According to r²SCAN+rVV10, acetic acid adsorbed on hydroxylated m-ZrO₂(-111) with 4.5 bridging OH/nm² (A = 1.33 nm² per cell) (remark: includes a rearrangement of the surface) has a closest O···Zr contact, O of the molecule to Zr of the surface of 2.22 Å, a closest H···O contact, H of the molecule to O of the surface of 1.36 Å, a largest relative O–H bond length change (elongation) in the adsorbed molecule of 13 % and a net QTAIM (Bader) charge of the adsorbed species of -0.03 e.